According to r2SCAN, the (201) face of barium calcium germanide BaCaGe [Pnma] has a surface formation energy of 0.6 J/m^2.

According to r2SCAN, the (20-21) face of intermetallic LaAg2Al3 [P6/mmm] has a surface formation energy of 1.2 J/m^2.

At the r2SCAN+rVV10 level, the (10-10) surface of Zr5Sn3B [P63/mcm] shows a surface formation energy of 1.6 J/m^2.

At the r2SCAN level, the (100) surface of FeCoB [Ima2] shows a surface formation energy of 2.9 J/m^2.